At the hybrid DFT (HSE06) level, Mo_C in cubic diamond (carbon) (charge -1, spin 1/2, about D2d symmetry, nucleus: C with 4 C at 1.52 to 1.54 Å, 5.06 Å from the atom with the most spin, mean of 4 alike) shows a principal ¹³C hyperfine coupling constant of smallest magnitude of 2.52 MHz, an A(¹³C) principal value (second largest in magnitude) of 2.55 MHz, a ¹³C hyperfine tensor eigenvalue with the largest absolute value of 3.00 MHz and a core spin-polarisation contribution to the ¹³C Fermi contact term of 0.02 MHz.

At the hybrid DFT (HSE06) level, Si_i in 4H-silicon carbide (4H polytype, charge +1, spin 1/2, about C1 symmetry, nucleus: C with 5 Si at 1.86 to 2.04 Å, 2.0 Å from the atom with the most spin) (remark: this charge is never the stable one; probably depends on the cell's size; sensitive to the k-mesh; rough, as it's sensitive to the k-mesh) shows a principal ¹³C hyperfine coupling constant of smallest magnitude of 67.3 MHz, an A(¹³C) principal value (second largest in magnitude) of 69.8 MHz, a ¹³C hyperfine tensor eigenvalue with the largest absolute value of 71.2 MHz and a core spin-polarisation contribution to the ¹³C Fermi contact term of 2.12 MHz.